At the HSE06 level, the v_Si–C_Si pair in 4H-SiC (minimum-energy configuration at every charge state) (remark: the spin is unsure; its two charges lie on unlike sites or axes; not checked against measurements) shows an E(0/−) - E_VBM of 1.45 eV, a pressure coefficient of ε(0/-1) − EV of -2 meV/GPa and a pressure coefficient of EC − ε(0/-1) of 4 meV/GPa.
At the r2SCAN level, the v_O–N_O pair in monoclinic HfO2 (space group P21/c, No. 14) (4-fold Hf-coordinated O site (mean distance 2.20 Å) and 4-fold Hf-coordinated O site (mean distance 2.20 Å), total magnetic moment 1 μB for q = 0 and 0 μB for q = -1, metastable configuration for q = 0) (remark: this method missed its lab check) shows an E(0/−) - E_VBM of 3.24 eV and an E_CBM - E(0/−) of 1.35 eV.
At the HISS level, C on Si's site next to Ti on Si's site in β-Si3N4 (space group P63/m) (net spin 0 μB at charge 0 and 1 μB at charge -1, in a metastable form at charge 0) (remark: this method missed its lab check) shows an E(0/−) - E_VBM of 3.20 eV and an E_CBM - E(0/−) of 3.43 eV.
At the HSE06 level, Cr on Y's site in YAG (Y3Al5O12) (space group Ia-3d) (remark: less sure for a partly filled d or f shell; the host's gap may be too narrow; this method missed its lab check) shows an E(+/0) - E_VBM of 1.20 eV, an E_CBM - E(+/0) of 5.08 eV, an E(0/−) - E_VBM of 3.84 eV and an E_CBM - E(0/−) of 2.44 eV.